PBEsol gives diffusion of the pair of substitutional F and a vacancy on N sites along the Σ5 (310)[001] symmetric tilt grain boundary in rock-salt TiN (remark: not checked against measurements) a defect formation energy at the boundary minus that of the same defect in bulk TiN of -1.91 eV. rev-vdW-DF2 on r2SCAN+rVV10 geometries gives the reaction Ge-Ge + HCl → Ge-Cl + H-Ge of one molecule with one Ge-Ge bond in a-GeSe (averaged over 3 representative bonds) (remark: the same calculation in r2SCAN+rVV10 missed its lab check on reaction energies; a learned potential made the glass; many such bonds gave no path) a Δ_rE relative to the infinitely separated molecule and glass, negative if exoergic of 0.94 eV. B2GP-PLYP-D3(BJ)//ωB97X-D3(BJ) predicts that the gas-phase dissociative ionization e⁻ + AsMe2(OSiMe3) → AsMe2⁺ + OSiMe3 + 2 e⁻ (remark: not checked against measurements) has a thermochemical onset at 0 K of 11.66 eV. PW6B95-D3(BJ)//ωB97X-D3(BJ) gives gaseous Ni(CH3)2 (remark: a ground state's spin is unsure) a spin-state splitting (singlet minus triplet) of -1.5 kJ/mol. r2SCAN+rVV10 gives the band of the O-H stretch of OH bonded to Si (one mode per cell) at the reacting site before the step Si-O-H* + HfCl4 → Si-O-HfCl3* + HCl (earlier: SiCl4 binds at O-H and loses Cl as HCl, then H2O replaces the grafted group's Cl with OH, releasing HCl (three times)) on α-cristobalite SiO2(101) with 4.9 single silanols per nm² (1.6 nm² cell) a d_avg of the bonds involved in the stretching mode of 0.959 Å and an axial component of the bond's Cartesian interatomic force constant of 51.1 eV/Å². r2SCAN+rVV10 predicts that SiMe3(NMe2) adsorbed on chlorinated α-Al2O3(0001), with 5.1 terminal Cl and 5.1 bridging OH per nm² (coverage 0.73 per nm², intact) (remark: not checked against measurements) has an adsorption energy (negative if bound) of -0.33 eV. BEEF-vdW on rev-vdW-DF2 geometries gives an ordered monolayer of the thiol C8H18S (R-SH → RS* + ½ H2, R = octyl) on bare CoSi2(111), ending in a Si-Co-Si trilayer (surface density 3.28 molecules per nm², 2 in each cell) (remark: this kind of calculation missed its lab check; such changes were mostly too negative) a ΔΦ of -1.54 eV. HSE06 on r2SCAN geometries gives an O atom (of a hydroxyl; neighbours In at 2.11 Å (which has 5 O), In at 2.28 Å (6 O); H at 0.994 Å; 0.99 Å from the defect) at interstitial H (charge +1; as a hydroxyl; nearest metals Zn at 2.5 Å, In at 2.6 Å, In at 2.6 Å, Zn at 2.7 Å and In at 2.8 Å) in amorphous InZnO_x (In/Zn = 2/1) (remark: such values missed their lab check; a learned potential made the glass; the sign means little, as η is near 1) a C_Q (e²qQ/h) of ¹⁷O of 4.57 MHz and a quadrupole asymmetry parameter η of 0.87. r2SCAN predicts that Sn_C–O_C in diamond (carbon) (charge 0, Cs symmetry, atom: the defect's O, with 2 C and 1 Sn as neighbours) has a largest eigenvalue of the on-site force-constant matrix (all other atoms held fixed) of 49.1 eV/Å², an on-site force constant along the intermediate principal axis (all other atoms fixed) of 47.4 eV/Å² and a minimum principal value of the onsite force-constant tensor Φ_ii (all other atoms clamped) of 14.5 eV/Å². harmonic transition-state theory on optB88-vdW//rev-vdW-DF2 gives the reaction Cu(acac)2* → Cu(CH3C(O)CHC(CH2)O)(acac)* + H* on Al-terminated θ-CuAl2(001) precovered with 16.4 H per nm² (1.83 nm² cell, acac: acetylacetonate) (remark: the same calculation in rev-vdW-DF2 missed its lab check on clean surfaces' barriers; the barrier may be too high, as the path starts above the reactants' lowest state; the surface itself rearranges; the layer rearranges into a higher form than its reference, and a lower one may exist; may include a further rebuilding of the surface; may be too fast, as any rise to the separated fragments isn't counted) a log10(reaction probability per collision from the gas) at 300 °C, site blocking by the layer ignored of 0.0. RPBE gives a Sb monomer on Ta(100) (remark: not checked against measurements) an adsorption energy relative to the free atom (negative = bound) of -4.885 eV. RPBE//rev-vdW-DF2 predicts that the reaction Ru(cymene)(tmm)* → Ru(CH2C(CH)CH2)(cymene)* + H* on Ru(0001) precovered with 3.8 NH per nm² (1.59 nm² cell, cymene: p-cymene, tmm: trimethylenemethane) (remark: the clean surface's value is doubtful; the top lies below the separated reactants or products) has a transition-state energy relative to that on the clean surface, both referenced to the gas phase of 0.77 eV.